compound	symmetry	method	enthalpy of formation [eV atom⁻¹]
GeSiSe3	P2_1/c	r2SCAN+D4	-0.37